Calculations on an In atom (bonded to 5 O; 3.97 Å from the defect) at an O vacancy with one H 2.2 Å away (charge -1; as H on metal; the missing O was bonded to 2 In and 1 Zn; the metals nearest to the vacant site are In at 1.6 Å, Zn at 1.7 Å, In at 2.4 Å, Ga at 3.3 Å and In at 3.5 Å) in amorphous In-Ga-Zn-O (In:Ga:Zn = 3:1:1) with DFT (r2SCAN) (remark: such values missed their lab check, which had only other elements; a learned potential made the glass; it may ionize in a larger cell; metals trap two of the electrons, and in HSE06 such forms are almost never as stable as charge +1) yield a ¹¹⁵In C_Q of 243 MHz and a quadrupole asymmetry parameter η of 0.76.
With DFT (r2SCAN), we obtain for an In atom (bonded to 6 O at 2.12 to 2.30 Å) in amorphous In-Ga-Zn-O (In:Ga:Zn = 3:2:1) (defect-free, melt-quenched sample 7) (remark: such values missed their lab check, which had only other elements; a learned potential made the glass) a ¹¹⁵In C_Q of 169 MHz and a quadrupole asymmetry parameter η of 0.37.
With HSE06 on r2SCAN geometries, we obtain for an In atom (with a share of the trapped electrons; neighbours O at 2.09, 2.10 and 2.18 Å; nearest metal In at 2.96 Å; 3.32 Å from the defect) at interstitial H (charge -1; as a hydroxyl; nearest metals Zn at 2.6 Å, Zn at 2.6 Å, In at 2.7 Å, In at 2.7 Å and Zn at 3.0 Å) in amorphous In-Zn oxide (In:Zn = 1:1) (remark: such values missed their lab check, which had only other elements; a learned potential made the glass; it may ionize in a larger cell; metals trap two of the electrons, and in HSE06 such forms are almost never as stable as charge +1; includes a lasting rearrangement of the glass; the sign means little, as η is near 1) a ¹¹⁵In C_Q of 202 MHz and a quadrupole asymmetry parameter η of 0.87.
With HSE06 on r2SCAN geometries, we obtain for an In atom (bonded to 4 O; 3.17 Å from the defect) at an O vacancy holding two H (charge 0; as two H on metals; the missing O was bonded to 4 In; nearest metals In at 1.9 Å, In at 2.1 Å, In at 2.4 Å, In at 2.6 Å and In at 3.4 Å) in a-InZnO (In:Zn = 2:1) (remark: such values missed their lab check, which had only other elements; a learned potential made the glass; the sign means little, as η is near 1) a ¹¹⁵In C_Q of 276 MHz.
Calculations on an In atom (bonded to 6 O at 2.16 to 2.27 Å) in a-InGaO (In:Ga = 3:1) (defect-free, melt-quenched sample 8) with DFT (r2SCAN) (remark: such values missed their lab check, which had only other elements; a learned potential made the glass) yield a ¹¹⁵In C_Q of 106 MHz and a quadrupole asymmetry parameter η of 0.63.
With LAK on r2SCAN geometries, we obtain for an In atom (bonded to 5 O; 2.61 Å from the defect) at interstitial H (charge -1; as a hydroxyl; nearest metals In at 2.5 Å, In at 2.5 Å, In at 2.6 Å, In at 2.9 Å and In at 2.9 Å) in amorphous In-Zn oxide (In:Zn = 5:1) (remark: such values missed their lab check, which had only other elements; a learned potential made the glass; the structure isn't a minimum in HSE06; it may ionize in a larger cell; metals trap two of the electrons, and in HSE06 such forms are almost never as stable as charge +1; includes a lasting rearrangement of the glass) a ¹¹⁵In C_Q of -370 MHz.
Calculations on an In atom (bonded to 5 O; 3.13 Å from the defect) at interstitial H (charge -1; as H on metal; nearest metals In at 1.8 Å, In at 2.0 Å, In at 2.9 Å, In at 3.1 Å and In at 3.1 Å) in In2O3 in the amorphous state with DFT (r2SCAN) (remark: such values missed their lab check, which had only other elements; a learned potential made the glass; usually not the lowest form at this charge; includes a lasting rearrangement of the glass) yield a ¹¹⁵In C_Q of 195 MHz and a quadrupole asymmetry parameter η of 0.65.
With HSE06 on r2SCAN geometries, we obtain for an In atom (bonded to 6 O; 2.78 Å from the defect) at interstitial H (charge -1; as a hydroxyl; nearest metals In at 2.8 Å, In at 2.9 Å, Ga at 2.9 Å, In at 3.0 Å and In at 3.1 Å) in amorphous In-Ga oxide (In:Ga = 2:1) (remark: such values missed their lab check, which had only other elements; a learned potential made the glass; metals trap two of the electrons, and in HSE06 such forms are almost never as stable as charge +1; includes a lasting rearrangement of the glass) a ¹¹⁵In C_Q of 324 MHz.
With HSE06 on r2SCAN geometries, we obtain for an In atom (bonded to 5 O at 2.03 to 2.30 Å) in amorphous In-Ga-Zn-O (In:Ga:Zn = 10:1:1) (defect-free, melt-quenched sample 7) (remark: such values missed their lab check, which had only other elements; a learned potential made the glass) a ¹¹⁵In C_Q of 312 MHz.
With HSE06 on r2SCAN geometries, we obtain for an In atom (bonded to 6 O at 2.06 to 2.48 Å) in amorphous In-Ga-Zn-O (In:Ga:Zn = 4:1:1) (defect-free, melt-quenched sample 6) (remark: such values missed their lab check, which had only other elements; a learned potential made the glass; the sign means little, as η is near 1) a ¹¹⁵In C_Q of -220 MHz.
With HSE06 on r2SCAN geometries, we obtain for an In atom (bonded to 5 O; to 6 O without the defect; 2.33 Å from the defect) at an O vacancy (charge 0; the missing O was bonded to 1 In and 2 Ga; nearest metals Ga at 1.6 Å, Ga at 1.6 Å, In at 2.3 Å, Ga at 3.5 Å and Ga at 3.8 Å) in amorphous In-Ga-Zn oxide (In:Ga:Zn = 2:3:1) (remark: such values missed their lab check, which had only other elements; a learned potential made the glass; the sign means little, as η is near 1) a ¹¹⁵In C_Q of 154 MHz.
With LAK on r2SCAN geometries, we obtain for an In atom (bonded to 6 O; 3.95 Å from the defect) at an O vacancy holding one H (charge +1; as H on metal; the missing O was bonded to 2 In and 2 Zn; nearest metals Zn at 2.0 Å, In at 2.1 Å, In at 2.4 Å, Zn at 2.5 Å and Zn at 3.5 Å) in amorphous In-Ga-Zn-O (In:Ga:Zn = 2:1:3) (remark: such values missed their lab check, which had only other elements; a learned potential made the glass) a ¹¹⁵In C_Q of 144 MHz.
Calculations on an In atom (bonded to 6 O at 2.06 to 2.42 Å) in amorphous In-Zn oxide (In:Zn = 1:2) (defect-free, quenched sample 7) with DFT (r2SCAN) (remark: such values missed their lab check, which had only other elements; a learned potential made the glass) yield a ¹¹⁵In C_Q of -211 MHz and a quadrupole asymmetry parameter η of 0.89.